First-principles data

formula, symmetry, theory, result
NaCrTiS4, Cm, r2SCAN shifted to the HSE06 gap, "b-axis refractive index at 589 nm 2.24; refractive index nearly perpendicular to (100) at a wavelength of 589 nm 2.77; refractive index (589 nm, 3° from c) 3.75"
C13H13NO3, "P-1, triclinic", r2SCAN+rVV10 shifted to the HSE06 gap, static refractive index n(0) 1.79; ε_∞ 3.19; refractive index at a wavelength of 589 nm 1.84; double refraction at long wavelengths 0.421; refractive-index anisotropy at 589 nm 0.497; Abbe number (ν_d) 17
Fr3TeSe, "P-6, hexagonal", r2SCAN+rVV10, theoretical band gap 1.3 eV
Zn2MgF6, "P4_2/mnm, tetragonal", r2SCAN + spin-orbit coupling, magnitude of the valence-band spin splitting 0.00 meV; linear spin-splitting coefficient for holes 0.00 eV Å; CB spin splitting 0.00 meV; spin-splitting parameter α of the conduction band 0.00 eV Å
Sc2OSe2, "Ibam, orthorhombic", r2SCAN + spin-orbit coupling, magnitude of the valence-band spin splitting 0.00 meV; linear spin-splitting coefficient for holes 0.00 eV Å; CB spin splitting 0.00 meV; spin-splitting parameter α of the conduction band 0.00 eV Å
Al4Fe2HfSc, "Pm, monoclinic", r2SCAN meta-GGA, atomic volume 16 Å3/atom
C14H24N6O12S2Zn, "P-1, triclinic", r2SCAN + spin-orbit coupling, magnitude of the valence-band spin splitting 0.00 meV; linear spin-splitting coefficient for holes 0.00 eV Å; CB spin splitting 0.00 meV; spin-splitting parameter α of the conduction band 0.00 eV Å
In2PtHf6, "P-62m, hexagonal", r2SCAN meta-GGA, optical absorption per unit volume of a small spherical particle in water between 400 and 700 nm 15 μm²/μm³; optical absorption per unit volume of a small spherical particle in water between 700 and 1350 nm 5.8 μm²/μm³
TlSnF7, P21/c, HSE06 hybrid DFT, theoretical band gap 4.2 eV
MnBi6Se10, "R-3m, rhombohedral", r2SCAN+rVV10, spin splitting between the valence band edges 0.02 eV; opposite-spin conduction band edge above the CBM 0.01 eV
YMnGe3, P63/mmc, r2SCAN meta-GGA, closest Mn–Ge contact distance 2.52 Å; closest Y–Ge contact distance 3.07 Å
Co8Mg3Y, "R3m, rhombohedral", r2SCAN meta-GGA, maximum ρλ over the transport axes 18.1 ×10⁻¹⁶ Ω m²; spin polarisation of the current 50 %
La2Rh3IrGe4, P-4m2, r2SCAN meta-GGA, CIELAB lightness L* 73; a* coordinate in CIELAB color space 2; CIELAB b* 1; CIELAB chroma C* 2
ordered CuTe0.25Se0.5S0.25, "I-4, tetragonal", r2SCAN meta-GGA, principal EFG component V_zz at the S site 1.54 ×10²¹ V/m²; asymmetry parameter η of the S EFG tensor 0.00; S quadrupolar coupling constant C_Q (absolute value) 2.58 MHz; max. NQR freq. (S) 1.29 MHz
InRbTe2, "I4/mcm, tetragonal", r2SCAN+rVV10, electron effective mass in the ab plane 0.35 m₀; conduction-band effective mass along c 0.28 m₀
Eu2Au6Al3, R-3c, r2SCAN meta-GGA, Eu 5d partial density of states at the Fermi level per eV per Eu atom 0.52; Eu 4f partial density of states at the Fermi level per eV per Eu atom 1.03; Au 5d partial density of states at the Fermi level per eV per Au atom 0.076; Al 3p partial density of states at the Fermi level per eV per Al atom 0.51
ScSr2GeSe5, "Cmc2_1, orthorhombic", r2SCAN+rVV10, elastic shear modulus 25.0 GPa; elastic modulus (E) 63.3 GPa; Poisson ratio 0.26; density ρ 4.86 g/cm^3; incompressibility K 43.3 GPa; Ranganathan–Ostoja-Starzewski anisotropy index 0.49
CoSn2Br6, C2/c, r2SCAN+U+rVV10, average Bader charge of Co 1.11 e; average Bader charge of Sn 1.16 e; average Bader charge of Br -0.57 e
C16H15IN2, "P-1, triclinic", r2SCAN+rVV10, E_above_hull 173 meV atom⁻¹; cohesive energy 5.02 eV atom⁻¹; density ρ 1.73 g/cm^3; formation energy E_f calculated with spin–orbit coupling (SOC) -0.033 eV atom⁻¹
LaPdSnGe, Cmcm, r2SCAN meta-GGA, Ge 4p partial density of states at the Fermi level per eV per Ge atom 0.30
MgPtF6, R-3, HSE06 hybrid DFT, theoretical band gap 4.7 eV
Al2ZnRh4Fe, "P4/mmm, tetragonal", r2SCAN meta-GGA, bulk elastic modulus 213 GPa
GaAuZn2Te4, "I-42m, tetragonal", r2SCAN+rVV10, mean Bader basin volume V_Bader of Au 28.9 Å^3; mean Bader basin volume V_Bader of Zn 16.9 Å^3; mean Bader basin volume V_Bader of Ga 18.0 Å^3; mean Bader basin volume V_Bader of Te 37.3 Å^3
OsKONCl5, "P2_1/m, monoclinic", r2SCAN+rVV10, spin-orbit-corrected cohesive energy E_coh 3.61 eV atom⁻¹